DFT results

Q: What does DFT (LDA) give for ScSbO4 [I41/amd]?
A: The formation enthalpy is -2.3 eV atom⁻¹.

Task: estimate the DFT-PBE result for zincblende MgTe.
Answer: bulk modulus B 34 GPa

Task: estimate the DFT (r2SCAN) result for Sn2Si7C [P1] (-2.4% biaxial strain in the (001) plane).
Answer: V/N 19 A^3/atom

Q: What does SCAN give for LaAgI4 [Pmc21]?
A: The conduction-band effective mass is 1.05 mₑ.

Task: estimate the PET-MAD-S 1.6 (machine-learned potential) result for ZrSiC2 [Cm] (remark: without LO-TO splitting).
Answer: top zone-centre optical mode 995 cm-1

Q: What does DFT-PBE give for TiS2 [P-3m1]?
A: The electronic density of states near the Fermi level (within about 0.2 eV) is 0.175 states/eV per atom and the average band velocity magnitude at E_F is 3.318 10⁵ m/s.

Task: estimate the rSCAN result for CuNiRh [I4mm].
Answer: calculated energy band gap 0.0 eV

Task: estimate the SevenNet-0 (machine-learned potential) result for Zn2SSe [R-3m].
Answer: bulk modulus B 82 GPa

Q: What does DFT-PBE give for NaCl-type BaTe (+1.2% uniaxial strain along [001])?
A: The strain energy is 1.207 meV per atom and the σ (uniaxial, tension positive) is 0.715 GPa.

Q: What does PBE+D3(BJ) give for rocksalt RbBr (-1% biaxial strain in the (001) plane)?
A: The harmonic mean of the directional hole effective masses is 1.359 mₑ, the strain energy is 1.095 meV per atom and the ⟨σ_∥⟩ (tension positive) is -0.433 GPa.

Q: What does r2SCAN+D4 give for In4TeSeS2 [P3m1]?
A: The conduction-band effective mass is 0.11 mₑ.

Task: estimate the DFT-PBE result for SnO2 [P42/nmc].
Answer: calculated energy band gap 0.5 eV
When SnO2 (tetragonal) is measured, the band gap is 3.6 eV (bulk value).

Task: estimate the CHGNet 0.3.0 (machine-learned potential) result for K2PbSnBr6 [P4/m] (at 4 GPa).
Answer: V/N 33 A^3/atom

Task: estimate the DFT-PBE result for PbSiGe6 [Amm2] (+0.8% uniaxial strain along [010]).
Answer: strain energy 0.390 meV per atom and σ (uniaxial, tension positive) 0.661 GPa

Task: estimate the mBJ result for TiMg2GeO6 [R3].
Answer: calculated energy band gap 4.4 eV

Q: What does DFT (LDA) give for AlMn2C2 [Cmmm] (on the lattice of Mn2AlB2)?
A: The electronic density of states near the Fermi level (within about 0.2 eV) is 0.582 states/eV per atom, the degree of spin polarisation around E_F is 16.19 % and the maximum local spin moment is 1.339 μ_B.